DFT results

| Compound | Space group | System | Method | Remark | Ionisation energy [eV] | experiment |
|---|---|---|---|---|---|---|
| (100)-oriented MgPbO2 surface | P4/nmm | 9.6 Å film | PBEsol+D3(BJ) | - | 4.86 | - |
| (11-20)-oriented ordered Ga0.5Al0.5N surface | P3m1 | 7.9 Å film | DFT-PBE | - | 5.69 | - |
| (110)-oriented zinc-blende Si0.5Ge0.5 surface | F-43m | 21.5 Å film, hydrogen-capped | DFT-PBEsol | - | 4.38 | - |
| GeSb2Se2Te2 | R3m | sheet, 1 layer | rev-vdW-DF2 | doubtful | 5.95 | - |
| (001)-oriented orthorhombic-I HfO2 surface | - | 15.1 Å film | DFT-PBE | - | 7.18 | - |
| zinc-blende GaP | F-43m | (110) surface, 9.6 Å film | PBE0@PBE | - | 6.10 | ionisation energy = 5.98 eV (single crystal, (110) face, 1x1 surface) |
| Si3AsP2 | - | 2D form | DFT (LDA) | - | 5.76 | - |
| KLaHf2O6 | I-42m | (100) surface, 11.4 Å film | r2SCAN+D3(BJ) | - | 6.19 | - |
| (100)-oriented Cd2ZnS2Se surface | Imm2 | 4.1 Å film | PBEsol+D3(BJ) | - | 5.89 | - |
| (010)-oriented ordered Zr0.5Ti0.5O2 surface | Pc | 5.0 Å film | DFT-PBEsol | - | 7.70 | - |
| (010)-oriented ordered Sn0.5Si0.5O2 surface | P2_1/c | 6.8 Å film | RPBE+D3 | - | 7.50 | - |
| BaSrO2 | P4/mmm | (110) surface, 8.0 Å film | revPBE | - | 2.32 | - |